{"formula": "Cr2MnMo3V6", "sg": "#65", "xc": "WC", "density of states within about 0.4 eV of the Fermi level [states/eV per atom]": 0.790}
{"formula": "Nb3SeTe8", "sg": "#12", "case": "+2.25% shear deformation between [100] and [010]", "xc": "optB88-vdW", "density of states within about 0.4 eV of the Fermi level [states/eV per atom]": 0.750, "energy relative to the unstrained cell [meV/atom]": 0.406, "shear stress [GPa]": 0.196}
{"formula": "Ir3RuSr8", "sg": "#221", "case": "ε = +2% along [111], all other strain components zero", "xc": "LDA", "remark": "doubtful: the average over energy may be far from the value at the Fermi level itself, and can even change the other way", "density of states within about 0.4 eV of the Fermi level [states/eV per atom]": 0.688}
{"formula": "CuSn2", "sg": "#140", "xc": "optB86b-vdW", "density of states within about 0.4 eV of the Fermi level [states/eV per atom]": 0.406}
{"formula": "BiFeNaO6Ti", "sg": "#146", "xc": "revTPSS", "density of states within about 0.4 eV of the Fermi level [states/eV per atom]": 0.241, "spin polarisation near the Fermi level [%]": -87.85, "largest spin moment on one atom [μB]": 1.677}
{"formula": "CaMgN2Rh2", "sg": "#123", "xc": "HSEsol", "density of states within about 0.4 eV of the Fermi level [states/eV per atom]": 0.364, "highest zone-centre vibration of the computed cell [cm⁻¹]": 863.9}
{"formula": "Cd7S5SeTe", "sg": "#160", "xc": "LDA", "density of states within about 0.4 eV of the Fermi level [states/eV per atom]": 0.157}
{"formula": "Nb3NiPd2Ti6", "sg": "#65", "xc": "PBEsol", "density of states within about 0.4 eV of the Fermi level [states/eV per atom]": 1.014}
{"formula": "Ba3NbSn2O9", "sg": "P-3m1", "xc": "r²SCAN", "density of states within about 0.4 eV of the Fermi level [states/eV per atom]": 0.282}
{"formula": "AlSe2Sn", "sg": "#140", "xc": "AM05", "density of states within about 0.4 eV of the Fermi level [states/eV per atom]": 0.292}
{"formula": "GeY", "sg": "#11", "xc": "HSE06", "density of states within about 0.4 eV of the Fermi level [states/eV per atom]": 0.406, "highest zone-centre vibration of the computed cell [cm⁻¹]": 213.2}
{"formula": "AsAuCa", "sg": "#38", "xc": "r²SCAN", "density of states within about 0.4 eV of the Fermi level [states/eV per atom]": 0.214}
{"formula": "Al5As6In", "sg": "#162", "case": "ε = -3% along [1-100], all other strain components zero", "xc": "HSE03", "density of states within about 0.4 eV of the Fermi level [states/eV per atom]": 0.241, "energy relative to the unstrained cell [meV/atom]": 7.675, "uniaxial stress, positive in tension [GPa]": -4.421}
{"formula": "NiSc2Zn", "sg": "#123", "xc": "BEEF-vdW", "density of states within about 0.4 eV of the Fermi level [states/eV per atom]": 0.762}
{"formula": "Rh2TaV", "sg": "#123", "xc": "HSE06", "density of states within about 0.4 eV of the Fermi level [states/eV per atom]": 0.717, "highest zone-centre vibration of the computed cell [cm⁻¹]": 254.1, "energy of mixing from VRh and TaRh in the P4/mmm structure [meV/atom]": -31.81}
{"formula": "Ni5Sn", "sg": "Cmmm", "xc": "r²SCAN", "remark": "doubtful: the cells may be in different spin or electronic states, so their differences needn't come from the stated change", "density of states within about 0.4 eV of the Fermi level [states/eV per atom]": 1.373}